## FeNiTe [P-3m1]
rev-vdW-DF2 results
a-axis lattice constant: 4.001 angstrom
lattice parameter c: 7.610 angstrom
ρ: 7.621 g/cc
average nearest-neighbour interatomic distance: 2.476 angstrom